Calculated properties

crystal & case & functional & remark & impurity segregation energy at its preferred segregation site, relative to its preferred site in bulk ruthenium (negative if bound) [eV] \\
\hline
Ta solute at the (10$\bar{1}$3)[1$\bar{2}$10] STGB in hcp Ru & segregant areal density 1.5 nm^-2 & RPBE & the same calculation in r2SCAN missed its lab check & -0.54 \\